Eu2Rh4AsP3 in Amm2 / PBEsol+SOC (remark: doubtful) / density of states within about 0.2 eV of the Fermi level: 1.116 states/eV per atom